According to r2SCAN+rVV10, In1 Te3 Tl1 Yb1 [Cmcm] has a magnetic moment of 0.01 μ_B/atom.
According to r2SCAN shifted to the HSE06 gap, I1 O7 P1 Pb2 [P2₁/c] has a refractive index for 589 nm light polarised parallel to the b-axis of 2.05, a 589 nm refractive index for polarization 42° off the c-axis of 2.08 and an index of refraction at 589 nm along a principal axis tilted 25° from a of 2.13.
According to r2SCAN, Cr4Ge2CN [P-3m1] has a magnetic moment of 0.05 μ_B/atom.
At the r2SCAN level, Al4 Au3 Sn1 Y2 [P4̄m2] shows a bulk modulus B of 102 GPa.
According to r2SCAN, B1 La1 O6 W1 [P2₁] has a La 5d orbital occupancy per atom of 1.0, a band center ε_5d − E_VBM of occupied La states of -2.79 eV, a La 4f orbital occupancy per atom of 0.2, a band center ε_4f − E_VBM of occupied La states of -1.78 eV, a W 5d orbital occupancy per atom of 3.1 and a band center ε_5d − E_VBM of occupied W states of -3.61 eV.
According to r2SCAN+rVV10 shifted to the HSE06 gap, C₆H₁₆F₄N₂Si [P2₁] has a refractive index (589 nm, nearly ⊥ bc plane) of 1.53, a refractive index for 589 nm light polarised parallel to the b-axis of 1.53 and a 589 nm refractive index for polarization 7° off the c-axis of 1.54.
At the r2SCAN level, Ca1 Pd4 Sr2 Zn3 [P4̄m2] shows a Sr 4d PDOS at EF (states/eV/Sr atom) of 0.45, a Ca 3d PDOS at EF (states/eV/Ca atom) of 0.35, a Pd 4d PDOS at EF (states/eV/Pd atom) of 0.12 and a Zn 3d PDOS at EF (states/eV/Zn atom) of 0.006.
At the r2SCAN level, Ca1 Cu6 Mg6 [Immm] shows a Ca 3d PDOS at EF (states/eV/Ca atom) of 0.75 and a Cu 3d PDOS at EF (states/eV/Cu atom) of 0.078.